First-principles data

trigonal Cd6Hg2S7Se (P3m1, No. 156) ((11-20) in-plane biaxial strain of +2%) was studied in PBEsol, where its strain energy per atom equals 4.976 meV atom⁻¹ and its mean biaxial stress (tension positive) equals 1.607 GPa.

In3GaSb4Se4Te8 (Pm) was studied in HSE06+D3(BJ) (remark: doubtful: it includes the strain energy of another functional's geometry), where its E_f equals -0.25 eV per atom.

Within HSE06, tetragonal Zn2PbSrCl8 (I-4, No. 82) is found to have a calculated energy band gap of 5.49 eV.

Mg2PbS3 (P-3m1) was studied in RPA@r2SCAN, where its E_f equals -1.39 eV per atom.

cubic AgNaKRbF6 (F-43m, No. 216) (at the lattice parameters of RbKNaCuF6) was studied in r2SCAN, where its electronic density of states near the Fermi level (within about 0.2 eV) equals 0.891 states/eV per atom.

Within LDA, a freestanding sheet of AlB3N2P2 (remark: doubtful) is found to have an ionization potential of 5.58 eV.

Within MVS, TiFe4Al8 (I4/mmm) (at 5 GPa) (remark: doubtful) is found to have a magnetic moment of 0.54 μB per atom.

Within r2SCAN, rhombohedral Zn3Mg2S2Te3 (R3m, No. 160) (-2% strain applied along the [1-100] axis) is found to have an electron band mass of 0.23 m₀.